Calculated properties

Crystal	System	Method	Remark	Result
hydroxylated α-cristobalite SiO₂(101) (single silanols, 4.9 OH/nm²)	band of the antisymmetric deformation of CH3 bonded to C (mixed with the scissor of CH2 bonded to C and N; antisymmetric deformation of CH3 bonded to N; 8 modes per cell) at the reacting site after the step O-H* + Hf(NEtMe)4 → O-Hf(NEtMe)3* + HNEtMe, simulation cell of 1.6 nm²	rev-vdW-DF2	such values missed their lab check in r2SCAN+rVV10; the product may have lower forms	harmonic wavenumber (intensity-weighted mean) 1436 cm-1
interstitial F at the WSi₂(110)/TaN(0001) coincidence interface (tetragonal WSi₂, Ta-terminated WC-type TaN)	0.71 nm² of interface per solute atom, surface cell ratio 4:9, relative rotation 0.2°, residual TaN strain 3.1% / 2.3%	r²SCAN	not checked against measurements; an idealized interface, with no sites tried inside the TaN; the host has moments that may be an artifact; the conductor would break within itself first	free-surface segregation energy from an interstitial site in bulk WSi2 (negative if bound) (solute on the WSi2 fracture surface) -7.09 eV
pristine β-Si₃N₄(0001)	band of the N-C stretch of CH2 bonded to C and N (mixed with the N-C stretch of CH3 bonded to N; skeletal bend at Si bonded to four N; the highest in wavenumber of 3 such; one mode per cell) at the reacting site after the step Hf(NEtMe)4 → Hf(NEtMe)3* + NEtMe*, simulation cell of 1.5 nm²	r²SCAN+rVV10	not checked against measurements; the product may have lower forms	infrared intensity (per cell, field normal to the surface) 0.0 km/mol
Sn at the [12̄10](101̄1) STGB in hcp Ru (tilt axis [12̄10], boundary plane (101̄1))	most open Ru substitutional site, solute coverage 1/0.66 nm⁻²	r²SCAN	this method missed its lab check	segregation energy from a substitutional site in bulk Ru (negative if bound) -0.23 eV